Computed values

According to LDA, the (100) surface of GeSiO4 [P-421m] (8.7 Å film) has an electron affinity of 5.8 eV.
At the r2SCAN level, a two-dimensional crystal of Mo₂SSe₆TeW₂ (remark: doubtful: it includes the strain energy of another functional's geometry) shows a mixing enthalpy ΔH_mix with respect to WMoSe₃Te and WMoSe₃S in the same 2D structure of -2.829 meV atom⁻¹.
According to PBE, Ag5Bi [R32] has a D_calc of 10.34 g/cm³, a ⟨dNN⟩ of 2.978 angstrom, a lattice parameter a of 5.352 angstrom, a c lattice constant of 14.54 angstrom and an average distance from Ag to its 12 nearest neighbors of 3.048 angstrom.
According to PBE, a (112̄0) slab of MgSnN₂ (magnesium tin nitride) [No. 160] (10.1 Å thick layer) has an ionization energy of 4.9 eV.
According to r2SCAN, Cd₄SeTe₃ [No. 8] has a lattice parameter a of 16.89 angstrom, a cell length b of 4.566 angstrom, a c lattice constant of 7.888 angstrom, a D_calc of 5.625 g/cm³, a ⟨dNN⟩ of 2.753 angstrom and an interaxial angle β in the conventional cell of 117.8 deg.
At the PBEsol level, GaO₃Y [No. 12] shows a smallest interatomic separation of 1.819 angstrom.
According to vdW-DF-cx, Ga₃InSSe₃ [No. 156] has a computed width of the largest electronic gap close to EF of 0.849 eV and a computed E_gap (HOMO-LUMO) of 0.849 eV.
According to GFN1-xTB (tight binding), Ge₅Si₃ [No. 215] has a computed E_gap of 0.2 eV.
At the PBE level, a (1 1 1) slab of antifluorite dimagnesium stannide [No. 225] (15.7 Å thick layer) shows an ionization energy of 3.3 eV.
At the PBE level, a (1 1 0) slab of CrLiRu₂ [No. 225] (6.2 Å thick layer) (remark: doubtful) shows a ⟨dNN⟩ of 2.471 angstrom, a geometric slab thickness excluding atomic radii of 6.181 angstrom and a smallest interatomic separation of 2.371 angstrom.
At the r2SCAN+rVV10 level, a (1 1 0) slab of zinc-blende scandium(III) nitride (10.3 Å thick layer) shows an electron affinity of 2.0 eV.
According to PBE, a (112̄0) slab of Ge₃Sn [No. 156] (H-capped slab of thickness 4.2 Å) has an E_surf with the bulk solid and H₂ molecules as reference states of 0.309 J m⁻².
At the LDA level, AlTaO₄ (aluminum orthotantalate) [No. 36] (remark: doubtful: it includes the strain energy of another functional's geometry) shows a ΔEf of -3.2 eV/atom.
At the PBEsol level, a (0 1 0) slab of CaLiN [No. 62] (3.6 Å thick layer) shows an electron affinity of 2.2 eV.
According to PBEsol, a (1 1 1) slab of L12 Co₃Nb [No. 221] (10.3 Å thick layer) has a work function of 5.0 eV.
At the r2SCAN level, a (112̄0) slab of AgAu₂Pd [No. 187] (4.3 Å thick layer) (remark: doubtful: it includes the strain energy of another functional's geometry) shows a surface energy of 1.3 J m⁻².
At the PBE level, a (0001) slab of hcp gold [No. 194] (17.1 Å thick layer) shows a work function of 5.2 eV. When Au (phase not stated) is measured, the work function is 5.1 eV (typical value, very clean surface).
At the PBE level, a (1 1 0) slab of Ta₂O₅ (ditantalum pentoxide) [No. 65] (3.7 Å thick layer) shows an ionization energy of 6.8 eV.
According to r2SCAN, a S dopant on a N site (S_N) (site 2 of 2) in N₃NbTa₅ [No. 8] (1/9 substitution) has a near-Fermi-level density of states (DOS, window half-width ≈ 0.4 eV) of 0.429 states/eV per atom.
According to PBE, a (112̄0) slab of CInTi₂ MAX phase (4.7 Å thick layer) has a work function of 3.4 eV.
At the PBEsol level, a (112̄0) slab of Al₃As₄Ga₂Sb [No. 160] (8.2 Å thick layer) shows a ⟨dNN⟩ of 2.461 angstrom, a geometric slab thickness excluding atomic radii of 7.273 angstrom and a smallest interatomic separation of 2.431 angstrom.
According to PET-MAD-S 1.6+D3(BJ) (machine-learned potential), a two-dimensional crystal of SSe₃Sn₂ has a mean 2D Young's modulus of 60.95 N/m.
At the B3LYP level, the (110) surface of Ca2Ti2MnO8 [C2/m] (15.6 Å film) shows an ionization energy of 7.1 eV.
At the PET-OMat-S (machine-learned potential) level, the (100) surface of TaMnGe4 [C2/m] (4.1 Å film) shows a surface energy of 0.9 J m⁻².
According to PBEsol, tetragonal hafnium(II) hydride (remark: doubtful) has a mean Fermi velocity ⟨vF⟩ of 4.997 10⁵ m/s.
According to HSE06@PBE, a neutral S antisite on the Se site (S_Se) (site 3 of 3) in GaIn₃SSe₃ [No. 156] (32-atom host supercell) has a computed width of the largest electronic gap close to EF of 1.187 eV and a computed E_gap (HOMO-LUMO) of 1.187 eV.
According to PBE, InGaAl2As2Sb2 [Pm] has a modulus of rigidity (Hill average) of 27.59 GPa, a Young's modulus (Voigt–Reuss–Hill average) of 69.77 GPa, a Γ-point frequency of the computational cell's topmost phonon branch of 329.7 cm⁻¹, an InAlAsSb–GaAlAsSb mixing energy (Pm endmembers as reference) of 29.64 meV atom⁻¹, a Hill-averaged Poisson ratio of 0.264 and a Vickers hardness (empirical model) of 4.166 GPa.
At the PBEsol level, GaIn₃P₄ [No. 215] shows a transverse sound velocity vt of the polycrystalline aggregate of 2.790 km s⁻¹ and an elastic Debye temperature θD of 321.0 K.
According to PBEsol, TaW [No. 65] has a lattice parameter a of 3.207 angstrom, a cell length b of 4.577 angstrom, a c lattice constant of 4.502 angstrom, a D_calc of 18.33 g/cm³, a ⟨dNN⟩ of 2.764 angstrom and a smallest interatomic separation of 2.764 angstrom.
At the r2SCAN level, a (101̄0) slab of GePdTi [No. 189] (13.2 Å thick layer) shows a work function of 4.4 eV.
According to r2SCAN, a (0 0 1) slab of scheelite-type yttrium vanadate (5.6 Å thick layer) has an electron affinity of 4.1 eV.
At the LAK level, a neutral missing O atom (v_O) (site 4 of 5) in AlO₆Pb₂Ta [No. 25] (40-site supercell, all Δμ = 0 relative to the elemental phases) (remark: doubtful: it includes the strain energy of another functional's geometry) shows an energy of formation of 6.3 eV.